Calculated properties

HSE06 (on a learned potential's structures, which DFT didn't relax again where its forces were small, with any size correction from that potential's own relaxations, and in HSE06's lattice) predicts that Zn2SiSe4 in I-42m (ion: Zn, by: vacancy, directions: 1) has a V_Zn hopping barrier E_mig for the easiest percolating pathway at the HSE06 level of 0.97 eV.